DFT results

Compound; System; Theory; Remark; Result
Sc,F-codoped polar orthorhombic ZrO₂ (Pca2₁) with Sc on 12.5% of cation sites and F on 6.25% of anion sites; 0 GPa, Zr₂₈Sc₄O₆₀F₄ quasirandom supercell, single configuration; LDA; not checked against measurements; direction-averaged optical permittivity 5.29
Si; substitutional nitrogen (NSi), charge 0, spin 1/2, about C3v symmetry, nucleus: Si with 4 Si at 2.35 to 2.36 Å, 5.83 Å from the atom with the most spin, mean of 3 alike; PBEsol on HSE06 geometries; the isotropic part lacks core polarization; "²⁹Si isotropic hyperfine coupling constant -17.3 MHz; anisotropic HF interaction constant b for ²⁹Si (defined by A∥ = a + 2b) -1.81 MHz"
reaction Ru(EtCp)2* → Ru(cyclo[C(CH2CH2)CHCHCHCH])(EtCp)* + H* on Ru(10-11); -; RPBE//rev-vdW-DF2; this method puts whole depositions too far uphill; reaction energy with each species adsorbed separately -1.51 eV
dried amorphous SiO2, with strained, exposed Si and 1.4 free OH per nm²; "reaction [C4H9S]* + HfCl4 → Cl* + [C4H9S]HfCl3 at a full inhibitor layer of butanethiol (bound by BuSH → C4H9S* + H*; 0.7 per nm²), 1.45 nm² cell"; HSE06-D3(BJ)//r²SCAN+rVV10; "not checked against measurements; one patch of a glass that a learned potential made; the slab has a lower form"; "transition-state level, with the zero of energy at the separated reactants 0.46 eV; surface reaction barrier starting from the adsorbed state 1.57 eV; reaction energy with the products still adsorbed, referenced to the separated reactants -0.24 eV; ΔE, separated reactants → separated products 0.73 eV"
α-WP₂; structure optimized with r2SCAN, axes chosen so that a > c > b; PBEsol + Boltzmann transport with a constant mean free path; "the same calculation in r2SCAN missed its lab check; a component's sign depends on the scattering that is assumed; so anisotropic that a polycrystal's value can lie far from the mean"; direction-averaged ordinary low-field Hall coefficient RH at 295 K (negative for electrons) -2.73 ×10⁻¹⁰ m³/C
a-SiCN:H with 39 at.% H (modeled as Si₃₆N₂₂C₂₈H₅₄); reaction Si-C + NH3 → Si-NH2 + H-C of one molecule with one Si-C bond, representative scissile bond of 1.85 Å, attacked Si center bearing 1 N and 3 C, departing C bearing 1 H and 3 Si, angled 104°, 111° and 116° from that bond; PBE0-D3(BJ) on r²SCAN+rVV10 geometries; "the same calculation in r2SCAN+rVV10 missed its lab check on reaction energies; the glass is a bond-switching model; other bonds change too"; ΔE_rxn (vs. free molecule + empty glass, negative = favourable) 1.62 eV
CH₃C bound to the silicon-terminated (101̄1) face of hexagonal-phase MoSi₂; -; rev-vdW-DF2; -; "shortest C–Si bond length between adsorbate and surface 1.92 Å; shortest C–Mo bond length between adsorbate and surface 2.62 Å; adsorbate C–C bond length 1.53 Å; intra-adsorbate C–H bond length 1.10 Å"
gaseous tert-butanethiol (tBuSH); C atom (bonded to 3 C and S), isolated, in vacuum; r²SCAN+rVV10; -; "minimum bond distance r_min(C–C) 1.52 Å; max. C-C bond distance 1.53 Å; length of the C–S bond 1.85 Å"
Al(CH₃)₃···Si(NH₂)₄ reactant complex on the gas-phase pathway to Al(CH₃)₂(NH₂) + Si(CH₃)(NH₂)₃; "singlet; second reactant: a molecular model of an amino group; surface modeled: silicon nitride"; PBE0-D3(BJ)//ωB97X-D3(BJ); not checked against measurements; ΔH(298 K) relative to separated reactants -108.2 kJ mol⁻¹
C(CH₂CH₃)CH₂CH₂CH₂CH ring adsorbed on Ir(111); -; r²SCAN+rVV10//rev-vdW-DF2; the same calculation in rev-vdW-DF2 missed its lab check; "adsorption energy E_ads (negative = bound) -1.83 eV; E_form using CH₄ gas and H₂ gas as references 4.82 eV"
amorphous InGaZnO4 (cooled at 3 K/ps); "O atom (bonded to 2 In and 1 Ga; to 2 In, 1 Ga and 1 Zn without the defect; 2.78 Å from the defect) at an O vacancy holding one H (charge -1; as H on metal; the missing O was bonded to 1 In, 1 Ga and 1 Zn; nearest metals In at 1.7 Å, Ga at 1.8 Å, Zn at 2.1 Å, Zn at 2.8 Å and Ga at 3.1 Å)"; LAK on r²SCAN geometries; "such values missed their lab check; a learned potential made the glass; metals trap two of the electrons, and in HSE06 such forms are almost never as stable as charge +1"; C_Q(¹⁷O) 4.66 MHz
pristine (010) facet of Pnma NiSi (smallest lattice constant b); O atom (bonded to C, and to Si of the surface) of intact adsorbed acetone, coverage = 0.89/nm2; RPBE ΔSCF on r²SCAN+rVV10 geometries; "its lab check passed, but had no case like this; the thin slab distorts; the surface is metastable, as it has a lower form"; O 1s core-electron binding energy (CEBE) from EF on a scale anchored to one measured line 530.92 eV
CH₃CH(CH₃)NC(CH₃)NC(CH₂)CH₂(a) → CH₃C(CH₃)NC(CH₃)NC(CH₂)CH₂(a) + H(a) on the Cu(111) facet; -; optB88-vdW//rev-vdW-DF2; not checked against measurements; reaction energy with each species adsorbed separately 0.70 eV
indium zinc oxide (amorphous, 1 In per 1 Zn); "In atom (bonded to 6 O; 3.61 Å from the defect) at an O vacancy (charge +2; the missing O was bonded to 1 In and 3 Zn; nearest metals Zn at 2.0 Å, Zn at 2.2 Å, Zn at 2.5 Å, In at 2.6 Å and Zn at 3.4 Å)"; r²SCAN; "not checked against measurements; a learned potential made the glass; without the cell's charged background, about 0.2 eV higher per unit of positive charge; with the core hole its sign may differ"; "In 1s binding energy shift in the initial-state approximation, relative to the In mean in the pristine film -0.01 eV; initial-state In 1s core-level binding energy shift relative to the same atom in the defect-free structure -0.13 eV"
(101̄4) NiCl₂ surface; top Ni atom (originally bonded to 5 Cl) carrying 2 THF, surface area of 1.44 nm² per cell; r²SCAN+rVV10; -; "Ni Bader charge 1.23 e; combined Bader charge of the ligands 0.13 e; Ni atom outward displacement 1.00 Å; shortest bond length between the Ni atom and the surface 2.34 Å; remaining surface coordination of the Ni atom, ligands excluded 3"
Al_In near the a-Al₂O₃/a-In₃GaZn₂O₈ interface; 2.3 Å into the a-In₃GaZn₂O₈ from interface 1; r²SCAN; "one site in one model; the glass itself may hold the carrier; the same calculation in HSE06 missed its lab check"; thermodynamic transition level ε(+2/0) relative to the valence band maximum of amorphous In₃GaZn₂O₈ 0.07 eV
polar orthorhombic (Pca21) ZrO2 with Gd on 6.25% of the cation sites and Nb on 6.25% of the cation sites; stress-free, one quasi-random Zr28Gd2Nb2O64 cell, uniform polarization reversal with oxygen crossing the cation planes, through Pbcm; r²SCAN+rVV10; 4f levels left out; "transition-state volume per cation 33.34 Å3; computed bandgap (at the transition state) 3.7 eV"
perovskite-type CaTiO₃; (001) film clamped to the lattice of SrMoO3, space group Pmn21, pseudocubic axes a ≤ b; LDA; "the same calculation in r2SCAN+rVV10 missed its lab check; the cell is polar, so this may be a frozen ferroelectric's response; r2SCAN+rVV10 missed a lab check of how strain shifts anatase's soft mode"; "frequency of the soft mode polarized along a 222 1/cm; soft-mode frequency along the b axis 222 1/cm; soft-mode frequency (E ∥ c) 155 1/cm; fractional soft-mode contribution to ε_ion along a 0.22; fractional soft-mode contribution to ε_ion along b 0.22; soft-mode fraction of the ionic dielectric tensor component ε_ion,cc 0.14"
one added water molecule (whole or as two hydroxyls) in amorphous In-Zn oxide (In:Zn = 1:2); charge 0, as two hydroxyls, with O bonded to Zn at 2.02 Å, In at 2.15 Å, In at 2.26 Å, and O bonded to Zn at 2.01 Å, Zn at 2.04 Å, In at 2.16 Å; r²SCAN; a learned potential made the glass; "highest harmonic wavenumber of the defect with the host atoms frozen 3468 1/cm; avg. Bader charge per atom of that O -1.28 e"
the reaction MoOCl4* + Si* → MoOCl3* + SiCl* on Si-terminated Mo5Si3(110); -; optB88-vdW//rev-vdW-DF2; "this method puts whole depositions too far uphill; a bond is so stretched that an adsorbate may be little more than its pieces"; reaction energy with each species adsorbed separately -1.13 eV
vanadium- and nitrogen-doped tetragonal HfO₂ (space group P42/nmc) with V on 3.12% of the cation sites and N on 1.56% of the anion sites; 0 GPa, Hf₃₁VO₆₃N quasirandom supercell, single configuration; r²SCAN; "not checked against measurements; the tetragonal cell is distorted, and is tetragonal only on average"; direction-averaged optical permittivity 4.79
amorphous In-Ga-Zn oxide (In:Ga:Zn = 1:3:2); "O atom (bonded to 2 Ga and 1 Zn; 2.60 Å from the defect) at an O vacancy holding two H (charge 0; as two H on metals; the missing O was bonded to 1 In, 1 Ga and 2 Zn; nearest metals Zn at 1.7 Å, Ga at 1.9 Å, Zn at 2.3 Å, In at 2.4 Å and Zn at 3.5 Å)"; r²SCAN; "not checked against measurements; a learned potential made the glass; with the core hole its sign may differ"; "O 1s binding energy shift in the initial-state approximation, relative to the O mean in the pristine film 0.24 eV; initial-state O 1s core-level binding energy shift relative to the same atom in the defect-free structure 0.01 eV"
isolated In atom on defective free-standing ML 1H-TaS₂ (one V_S, upper S sublayer); as adsorbed, incident from above; rev-vdW-DF2; -; "QB(In) 0.63 e; Hirshfeld magnetic moment of In 0.00 Bohr magnetons; total spin moment of the cell 0 Bohr magnetons; shortest indium–sulfur distance 2.97 Å; shortest indium–tantalum distance 3.73 Å"
gaseous Ni(MeCp)(OH); name: hydroxo(methylcyclopentadienyl)nickel; B2GP-PLYP-D3(BJ)//ωB97X-D3(BJ); not checked against measurements; "vertical IE 8.30 eV; adiabatic IP 8.01 eV"